Within r2SCAN, orthorhombic VRh (space group Cmmm) (biaxially strained by +3% in the (100) plane) is found to have a maximum distance from V to its first-shell neighbors of 2.872 Å and a strain component in the direction normal to (100) of -2.597 %.